Computed values

We ran learned potential, on a structure that it relaxed and DFT didn't on the (111) surface of PdAlSi in F-43m and found that its H adsorption energy from a machine-learned potential (geometry optimized with that potential, not DFT) is -0.40 eV, its CO adsorption energy from a machine learning potential (structure relaxed with that potential, not DFT) is -0.57 eV and its adsorption energy difference (H minus CO) from a machine-learning interatomic potential at its own optimized geometry without DFT reoptimization is 0.17 eV.